Calculated properties

crystal	space group	case	theory	remark	result
one Co atom on a free-standing 1H-MoSe2 monolayer with a top-bottom Se vacancy pair at the closest possible separation	-	-	r2SCAN+rVV10	this method missed its lab check	binding energy (at its deepest site, against the free atom, positive if bound) 3.50 eV; energy relative to the free atom (at the transition state for passing through) -2.25 eV; energy relative to bulk Co (at its deepest site) 1.39 eV; energy relative to bulk Co (at the transition state for passing through) 2.65 eV; energy relative to an adatom on the pristine sheet (at its deepest site) -1.50 eV; energy relative to an adatom on the pristine sheet (at the transition state for passing through) -0.24 eV
inward hopping of H at the Ir (100) facet	-	1.7 H atoms/nm², from its most stable site up to 2.15 Å deep to that 2.15 to 4.3 Å deep	BEEF-vdW on rescaled rev-vdW-DF2 geometries	the real surface reconstructs, unlike this one	overall barrier (without zero-point energy) 0.26 eV
rutile-type TiO2–HfO2 superlattice with (100) interfaces	-	1 and 3 cation planes in turn, stress-free, space group P2, the ideal rutile cell's axes	PBEsol	the same calculation in r2SCAN+rVV10 missed its lab check; undoped rutile TiO2 comes out much too soft	soft-mode frequency along a 191 cm-1; soft-mode frequency along b 191 cm-1; soft-mode frequency along c 152 cm-1; soft-mode share of the ionic permittivity along a 0.25; soft-mode share of the ionic permittivity along b 0.34; soft-mode share of the ionic permittivity along c 0.10
(011) dinickel silicide surface	Pnma	outer planes as cut: Ni2/Si2/Si2/Ni2 at depths of 0.0/0.2/1.1/1.2 Å, axes: 5.0 × 3.7 × 7.0 Å	r2SCAN+rVV10//rev-vdW-DF2	not checked against measurements	surface energy (at mid-range chemical potentials) 2.57 J/m²
monoclinic ZrO2	P21/c	vacancy of O next to a vacancy of Zr, charge -1, spin 1/2, on the O site with 3 Zr at a mean 2.09 Å, about C1 symmetry, nucleus: Zr with 7 O at 2.02 to 2.29 Å, 2.15 Å from the atom with the most spin	DD-PBE0 on HSE06 geometries	this charge is never the stable one	quadrupole coupling eQVzz/h of ⁹¹Zr -21.0 MHz; net spin on the atom (in its Voronoi cell) -0.011 electrons
the reaction SiCl2I2* → SiClI2* + Cl* on Ni/Si-terminated NiSi(111)	-	-	harmonic transition-state theory on rev-vdW-DF2	this method missed its lab check on barriers; a lower path, on which other bonds change too, may exist; only an estimate, as no saddle converged	log10 of the forward rate constant in s⁻¹ (200 °C) 7.5; log10 of the forward rate constant in s⁻¹ (300 °C) 8.3; log10 of the forward rate constant in s⁻¹ (400 °C) 8.9; log10 of the backward rate constant in s⁻¹ (300 °C, per site at unit coverages) -7.0; log10 of the reaction probability per collision from the gas (300 °C) -3.4
the gas-phase dissociation ReF6 → ReF5 + F	-	-	B2GP-PLYP-D3(BJ)//ωB97X-D3(BJ)	not checked against measurements	bond dissociation energy at 0 K 3.97 eV
bilayer of H-WSTe (Te-W-S from the bottom) on WSe2 midway between AbA BcB and AbA CaC stacking	-	sites lettered from the bottom, anions in capitals, strained to a common lattice	rev-vdW-DF2	not checked against measurements; sensitive to the choice of valence shells	energy relative to AbA BcB stacking 11.57 meV per unit cell; interlayer spacing between the facing atomic planes 3.497 Å
bare (111) face of copper	-	reaction C5H9O2* + H2O → tBuCOOH + OH* at a full inhibitor layer of pivalic acid (bound by tBuCOOH → C5H9O2* + ½ H2; 3.4 per nm²), 1.48 nm² cell	rev-vdW-DF2//r2SCAN+rVV10	r2SCAN+rVV10 missed its lab check on layers' densities and losses	reaction energy (from the separated reactants to the adsorbed products) -0.25 eV; reaction energy (from the separated reactants to the separated products) 0.51 eV; desorption energy of the gaseous product 0.76 eV
Si0.5Ge0.5(100)-(2×1), with one H on each dimer atom, after replacing 4.9 H per nm² by Cl	-	1.23 nm² cell	RPBE//r2SCAN+rVV10	one random arrangement of the alloy; r2SCAN+rVV10 missed its lab check on level shifts	shift of the vacuum level from the unmodified surface (against the potential deep in the slab) 0.98 eV
RP-structured Sr3Zr2O7	-	stress-free, space group Cmc21, the ideal Ruddlesden-Popper cell's axes a ≤ b	PBEsol on r2SCAN+rVV10 geometries	not checked against measurements	mean Born effective charge of Sr along a 2.41 e; mean Born effective charge of Sr along b 2.41 e; mean Born effective charge of Sr along c 2.61 e; mean Born effective charge of Zr along a 5.85 e; mean Born effective charge of Zr along b 5.85 e; mean Born effective charge of Zr along c 5.34 e
wurtzite-structure GaN with 4.17% of its cation sites occupied by Dy	-	stress-free, one quasi-random Ga46Dy2N48 cell, single domain	HSE06	not checked against measurements	piezoelectric constant e33 0.87 C/m²; piezoelectric constant e31 -0.44 C/m²; piezoelectric constant e15 -0.30 C/m²; piezoelectric constant e31,f of a clamped film -0.68 C/m²
the gas-phase reaction Hf(vinyl)(NMe2)3 → HfH(NMe2)3 + C2H2	-	-	ωB97M-V//PBE0-D3(BJ)	not checked against measurements	activation enthalpy at 298 K (one step) 195.2 kJ/mol; Gibbs energy of activation at 298 K and 1 bar (one step) 198 kJ/mol; Gibbs energy of activation at 500 K and 1 bar (one step) 199 kJ/mol; Gibbs energy of activation at 700 K and 1 bar (one step) 199 kJ/mol
CsRh2As2	I4/mmm	r2SCAN structure	r2SCAN with spin–orbit coupling + Boltzmann transport with a constant mean free path	the same calculation in r2SCAN missed its lab check; so anisotropic that a polycrystal's value can lie far from the mean	ordinary weak-field Hall coefficient at 295 K (negative if electron-like) (field along a) -7.62 ×10⁻¹⁰ m³/C; ordinary weak-field Hall coefficient at 295 K (negative if electron-like) (field along c) -9.01 ×10⁻¹⁰ m³/C; ordinary weak-field Hall coefficient at 295 K (negative if electron-like) (averaged over directions) -8.09 ×10⁻¹⁰ m³/C
monoclinic gallium oxide	-	Co incorporated on the Ga sublattice, octahedral Ga site, neutral	PBEsol	-	on-site force constant of Co (softest direction) 25.3 eV/Å²; on-site force constant of Co (intermediate direction) 29.5 eV/Å²; on-site force constant of Co (stiffest direction) 29.6 eV/Å²
neutral Na atom interacting with a neutral Hg atom in vacuum	-	lowest electronic state found, relative to the separate atoms	scalar-relativistic Hartree-Fock	not checked against measurements	interaction energy (2 Å apart) 3.213 eV; interaction energy (2.2 Å apart) 1.782 eV; interaction energy (2.4 Å apart) 1.003 eV; interaction energy (2.6 Å apart) 0.574 eV; interaction energy (2.8 Å apart) 0.336 eV; interaction energy (3 Å apart) 0.205 eV
an O dangling bond (backed by one Si) near the interface of SiO2 on the polar faces of 4H-SiC	-	3.3 Å into the amorphous SiO2 from interface 1, the Si face, (0001), of 4H-SiC against SiO2, total charge 0, reaction: O-H → bare O + H on a nearby anion	HISS	one path at one site in one model; the products have a lower arrangement; not checked against measurements	reverse barrier 0.06 eV; reaction energy (final less initial state) 2.73 eV
gaseous SiMe(OMe)3⁺	-	doublet, cation of: trimethoxy(methyl)silane	ωB97X-D3(BJ)	-	largest O-Si-O angle 110 degrees
(101)-oriented α-cristobalite SiO2 with a single-silanol surface concentration of 4.9 × 10¹⁴ cm⁻²	-	C atom (in C2H6GaO3; bonded to 3 H and Ga) of the adsorbed product of the step O-GaMe2* + O3 → O-GaMe(CH2-OOOH)* (earlier: GaMe3 binds at O-H and loses Me as CH4), coverage 0.61 per nm²	r2SCAN+rVV10	the product may have lower forms	bond length C-H 1.09 Å; bond length C-Ga 1.94 Å; height above the adsorbate-free surface's top heavy atom 1.7 Å
an O vacancy holding two H in amorphous In-Ga-Zn oxide (In:Ga:Zn = 4:2:3)	-	-	DD-PBE0	a learned potential made the glass; not checked against measurements	standard deviation over sites of the transition level (+2/0) 0.17 eV; standard deviation over sites of the transition level (+2/0, after any downhill hop at each charge) 0.24 eV
silicon carbide	F-43m	C vacancy at the Si core of the Lomer edge dislocation, Burgers vector 1/2⟨110⟩, line along ⟨110⟩, glide plane (001), core structure: 5/7 ring, one defect per 12.3 Å of line	HSE06 on r2SCAN geometries	the same calculation in r2SCAN missed its lab check in Si; the crystal between the cell's cores is strongly sheared	binding energy to the dislocation (positive if they attract, charge +2) 1.54 eV; binding energy to the dislocation (positive if they attract, charge +1) 1.83 eV; binding energy to the dislocation (positive if they attract, charge 0) 2.27 eV
non-crystalline In-Ga oxide of metal composition In:Ga = 1:1	-	O atom (bonded to 1 In and 2 Ga; 3.51 Å from the defect) at an O vacancy (charge 0; the missing O was bonded to 3 In and 1 Ga; nearest metals Ga at 1.8 Å, In at 1.8 Å, In at 2.2 Å, In at 2.5 Å and Ga at 3.3 Å)	r²SCAN	not checked against measurements; a learned potential made the glass; with the core hole its sign may differ	initial-state O 1s binding-energy shift (relative to its element's mean in the defect-free film) 0.22 eV; initial-state O 1s binding-energy shift (relative to the same atom without the defect) -0.02 eV
reaction Ru(C6H6)(chd)* → Ru(cyclo[CH2CHCHCHCHCH])(C6H6)* + H* on Ru(0001) precovered with 5.0 O per nm²	-	1.59 nm² cell, chd: 1,3-cyclohexadiene	r2SCAN+rVV10//rev-vdW-DF2	the same calculation in rev-vdW-DF2 missed its lab check on clean surfaces' barriers	activation barrier from the adsorbed reactant 1.48 eV; energy of the transition state less that on the clean surface, both relative to the gas 0.28 eV
F adsorbed on clean Mo(100), coverage 10.1 nm⁻²	-	reaction 1/2 F2(g) → F(surface), 0.79 nm² cell	rev-vdW-DF2//r2SCAN+rVV10	r2SCAN+rVV10 missed its lab check; r2SCAN+rVV10's magnetism here may be an artefact	mean reaction energy (from zero up to this coverage) -4.29 eV; mean reaction energy (from 7.6 per nm² up to this coverage) -4.16 eV
clean ruthenium (0001) versus OH-terminated amorphous SiO2 (4.1 OH/nm²)	-	initial uptake of (diisopropylamino)silane after the inhibitor aniline (100 Pa; a full layer wherever it stays), precursor at 10 Pa	transition-state theory on r2SCAN+rVV10 (no better than guessing on published processes)	this method missed its lab check on sticking probabilities; first steps on ideal surfaces, not a film's selectivity; one patch of a glass that a learned potential made; the reference surface relaxed to a lower form; the slab has a lower form; this approach missed its lab check on selectivity; uptake on Ru(0001) may be too high	log10 of the uptake rate on Ru(0001) over that on SiO2 (150 °C) 0.0; log10 of the uptake rate on Ru(0001) over that on SiO2 (250 °C) 0.4; log10 of the uptake rate on Ru(0001) over that on SiO2 (350 °C) 1.2
gas-phase dissociative electron attachment e⁻ + HfF(NMe2)3 → Hf(NMe2)3 + F⁻	-	-	ωB97M-V//ωB97X-D3(BJ)	not checked against measurements	thermochemical threshold energy at 0 K 3.81 eV
amorphous TiO2 with 4.1×10¹⁴ OH/cm²	-	reaction O-[C6H11]* + MoO2Cl2 → O-MoOCl2(O[C6H11])* at a full inhibitor layer of 3-hexyne (bound by hexyne + H* → C6H11*; 2.7 per nm²), 1.46 nm² cell	rev-vdW-DF2//r2SCAN+rVV10	not checked against measurements; one patch of a glass that a learned potential made	reaction energy (from the separated reactants to the adsorbed products) -0.39 eV
freestanding (100)-oriented antipolar Pbca HfO2 thin film with a thickness of 6 cation layers	-	indexed on a 10.0 × 5.2 × 5.0 Å cell, with 2 HCl taken up on each face per 26 Å² cell	one-shot HSE06 on r2SCAN+rVV10 orbitals and geometries	not checked against measurements; sensitive to the arrangement of H	change in ionisation energy from the bare film (from the bulk band edge, mean of both faces) 0.90 eV
an extra Al atom in amorphous GeO2	-	Fermi level at mid-gap	HSE06 on r2SCAN geometries	not checked against measurements; a learned potential made the glass	most stable charge state 1 e
gas-phase reaction SeH(OEt) → Se + EtOH	-	-	transition-state theory on CCSD(T)//PBE0-D3(BJ)	not checked against measurements; the products need a change of spin	log10 of the high-pressure rate constant in s⁻¹ (200 °C) -5.2; log10 of the high-pressure rate constant in s⁻¹ (300 °C) -2.0; log10 of the high-pressure rate constant in s⁻¹ (400 °C) 0.3
low-density amorphous structure of InGaZnO4 at 4.75 grams per cubic centimetre	-	O atom (bonded to 1 In, 1 Ga and 1 Zn; 3.86 Å from the defect) at an O vacancy holding one H (charge -1; as H on metal; the missing O was bonded to 2 In, 1 Ga and 1 Zn; nearest metals Ga at 1.7 Å, Zn at 2.6 Å, In at 2.6 Å, In at 3.0 Å and Zn at 3.4 Å)	r²SCAN	not checked against measurements; a learned potential made the glass; it may ionize in a larger cell; metals trap two of the electrons, and in HSE06 such forms are almost never as stable as charge +1; includes a lasting rearrangement of the glass; without the cell's charged background, about 0.2 eV higher per unit of positive charge; with the core hole its sign may differ	initial-state O 1s binding-energy shift (relative to its element's mean in the defect-free film) -0.32 eV; initial-state O 1s binding-energy shift (relative to the same atom without the defect) -0.41 eV
bare W(110)	-	reaction Ru(tmm)(CO)3 → C7H5O3Ru* + H* (by C-H scission; Ru(tmm)(CO)3 = tricarbonyl(trimethylenemethane)ruthenium) at a full inhibitor layer of ethanol (bound by EtOH → C2H5O* + ½ H2; 6.7 per nm²), 1.48 nm² cell, gas at 10 Pa	transition-state theory on rev-vdW-DF2//r2SCAN+rVV10	not checked against measurements; from a constrained structure, not a true saddle; the inhibitors move aside, over an unknown barrier; the top may be a constrained point on the way into the layer; with estimated vibrations	log10 of the net rate per site in s⁻¹, ignoring competing reactions (150 °C) -44.6; log10 of the net rate per site in s⁻¹, ignoring competing reactions (250 °C) -36.8; log10 of the net rate per site in s⁻¹, ignoring competing reactions (350 °C) -31.5